cubic Zr3HfCN3 (Pm-3m, No. 221); HSE; theoretical band gap: 0.00 eV
Al2TeSe4 (I4/m), +2% biaxial strain in the (001) plane, other dimensions held; DD-r²SCANH; theoretical band gap: 2.40 eV
triclinic GaAl3O4 (P1, No. 1), uniaxially strained by +2.4% along [001]; GW (G₀W₀@HSE06); theoretical band gap: 4.39 eV
Pb3SnTe4 (Cmmm); HSE12s+SOC (remark: doubtful: the gap is so narrow that the bands may be crossed or inverted); theoretical band gap: 0.12 eV